{"formula": "PbSnSe₂", "sg": "P4/nmm", "case": "(100) face, 6.5 Å thick film", "xc": "SCAN", "ionization energy [eV]": 4.69}
{"formula": "α-PbO", "sg": "P4/nmm", "case": "2D sheet, number of layers: 1", "xc": "DFT (PBEsol)", "ionization energy [eV]": 4.65}
{"formula": "ScInN2", "sg": "C2/m", "case": "(010) surface, 6.5 Å film", "xc": "DFT (PBEsol)", "ionization energy [eV]": 4.40}
{"formula": "YSc₂N₃", "sg": "Cmcm", "case": "(001) face, 11.7 Å thick film", "xc": "DFT (PBE)", "ionization energy [eV]": 3.36}
{"formula": "Li₄AuCuSb₂", "sg": "R3m", "case": "(11-20) face, 6.8 Å thick film", "xc": "DFT-LDA", "ionization energy [eV]": 3.71}
{"formula": "InGa₂N₃", "sg": "Cmc2₁", "case": "(110) face, 9.9 Å thick film", "xc": "PW91", "ionization energy [eV]": 5.56}
{"formula": "K₅Cl₃Br₂", "sg": "Immm", "case": "(100) face, 4.5 Å thick film", "xc": "DFT (PBEsol)", "ionization energy [eV]": 5.95}
{"formula": "CaMg₂Sb₂", "sg": "P-3m1", "case": "(0001) face, 15.2 Å thick film", "xc": "HSE06@PBE", "ionization energy [eV]": 4.26}